Cu2CoSbO5 [C2/m]
functional: r2SCAN+U+rVV10
density: 6.13 g/cm³

TaFeRuSi [F4̄3m, #216]
functional: r²SCAN
shear modulus: 77 GPa
Young's modulus: 210 GPa

AlMo₂(BO₃)₃ [P3̄c1, #165]
functional: r2SCAN+U
formation energy: -2.60 eV/atom

YMgScZrO₆ [R3, #146]
functional: r²SCAN
shear modulus: 78 GPa
Young's modulus: 201 GPa

Li₂MgFeO₄ [C222₁, #20]
functional: r2SCAN+U
volume: 8.7 Å³/atom

Sb₄As₂Te₃ [R3̄m, #166]
functional: r2SCAN+D4
density: 6.15 g/cm³
energy above competing phases: 54 meV/atom
states at Fermi level: 0.09 per eV per atom

AcFeNi2 [R-3m], (0001) surface
functional: PBEsol
work function: 2.22 eV

ScIn₄N₅ [Pnnm, #58]
functional: r²SCAN
density: 6.17 g/cm³
energy above competing phases: 73 meV/atom
cohesive energy: 4.20 eV/atom

Fe₆GaH [R3̄, #148]
functional: PBEsol
magnetic moment: 1.56 μB/atom

Zn₂InAsN₄ [Pc, #7]
functional: r²SCAN
density: 6.31 g/cm³
energy above competing phases: 9 meV/atom
cohesive energy: 3.54 eV/atom

Cu₂RuO₅ [P1̄, #2]
functional: r²SCAN
density: 6.30 g/cm³
cohesive energy: 4.35 eV/atom
states at Fermi level: 0.372 per eV per atom

Mg₂TiVN₄ [R3̄m, #166]
functional: r²SCAN
bulk modulus: 223 GPa